[r2SCAN] AgGaSe2O8 [C2/m], -1% biaxial strain in the (001) plane: longest Se bond length in the first coordination shell = 1.667 Å, ε_⊥ (normal to the (001) plane) = 0.791 %
[r2SCAN] ordered Cs0.5K0.25Rb0.25AuSe [#44], under uniaxial strain of -2% in the [100] direction: longest Se bond length in the first coordination shell = 2.444 Å, average transverse strain = 0.073 %
[r2SCAN+D3(BJ)] Al2Se5 [#12], under uniaxial strain of -2% in the [010] direction: longest Se bond length in the first coordination shell = 2.658 Å, average transverse strain = 0.511 %
[rVV10] Se [#12], under an applied pressure of 1 GPa: longest Se bond length in the first coordination shell = 2.358 Å, volumetric strain = -5.462 %
[r2SCAN] ordered Cd0.4Zn0.6S0.4Se0.6 [#44], biaxial ε_∥ = +1.5%, (001) plane: longest Se bond length in the first coordination shell = 2.634 Å, ε_⊥ (normal to the (001) plane) = -1.925 %
[r2SCAN] Y4AsP2Se [P2/m], +1.5% biaxial strain in the (001) plane: longest Se bond length in the first coordination shell = 2.954 Å, ε_⊥ (normal to the (001) plane) = -1.095 %
[HSE06] Cs2TiSe3 [#63], biaxial ε_∥ = -2%, (010) plane: longest Se bond length in the first coordination shell = 2.510 Å, ε_⊥ (normal to the (010) plane) = 1.603 %
[HSE06] CuAg3Si2Se6 [#1], under an applied pressure of 1.5 GPa: longest Se bond length in the first coordination shell = 2.695 Å, volumetric strain = -2.739 %
[HSE06] ordered Mg0.5Cd0.5Se0.5S0.5 [#25]: longest Se bond length in the first coordination shell = 2.800 Å
[r2SCAN] ordered BeZnTe0.5Se1.5 [#6], biaxial ε_∥ = -2%, (100) plane: longest Se bond length in the first coordination shell = 2.473 Å, ε_⊥ (normal to the (100) plane) = 0.920 %
[r2SCAN] ordered MgS0.2Se0.8 [#71], under uniaxial strain of +3.6% in the [010] direction: longest Se bond length in the first coordination shell = 2.806 Å, average transverse strain = -0.759 %
[HSE06] wurtz-stannite Cu2CdSiSe4, under uniaxial strain of +2% in the [010] direction: longest Se bond length in the first coordination shell = 2.684 Å, average transverse strain = -0.574 %
[r2SCAN] ordered AlSnSe1.5S0.5 [#42], under uniaxial strain of -4.5% in the [010] direction: longest Se bond length in the first coordination shell = 2.428 Å, average transverse strain = 1.380 %
[r2SCAN] ScInZnSe3 [#63]: longest Se bond length in the first coordination shell = 2.781 Å
[HSE06] ordered Cd0.6Zn0.4Se0.8Te0.2 [#8], under an applied pressure of 6 GPa: longest Se bond length in the first coordination shell = 2.600 Å, volumetric strain = -9.028 %
[HSE06] ordered PbSe0.2Te0.8 [#12], biaxial ε_∥ = +3%, (010) plane: longest Se bond length in the first coordination shell = 3.257 Å, ε_⊥ (normal to the (010) plane) = -1.936 %
[r2SCAN] NaCuSe [Cmcm], at 6 GPa: longest Se bond length in the first coordination shell = 2.260 Å, volumetric strain = -15.07 %
[r2SCAN] ordered AuAlSe1.5Te0.5 [#5], under an applied pressure of 6 GPa: longest Se bond length in the first coordination shell = 2.501 Å, volumetric strain = -12.74 %
[r2SCAN+rVV10] α-GeSe, under uniaxial strain of +0.5% in the [010] direction: longest Se bond length in the first coordination shell = 2.565 Å, average transverse strain = -0.240 %
[r2SCAN] Y3GaSe2 [Immm], +2% biaxial strain in the (001) plane: longest Se bond length in the first coordination shell = 2.969 Å, ε_⊥ (normal to the (001) plane) = -1.371 %
[HSE06] Cs2KCo3Se6 [#12], biaxial ε_∥ = -1.2%, (100) plane: longest Se bond length in the first coordination shell = 2.488 Å, ε_⊥ (normal to the (100) plane) = 0.983 %
[r2SCAN+D3(BJ)] InSbSe3 [#36], under uniaxial strain of +1.5% in the [100] direction: longest Se bond length in the first coordination shell = 3.068 Å, average transverse strain = -0.633 %
[r2SCAN] RbNbSe3 [Cmc21], +1% biaxial strain in the (001) plane: longest Se bond length in the first coordination shell = 2.907 Å, ε_⊥ (normal to the (001) plane) = -0.128 %
[r2SCAN] Ge2BiSbSe5 [#8], under uniaxial strain of +0.5% in the [100] direction: longest Se bond length in the first coordination shell = 3.462 Å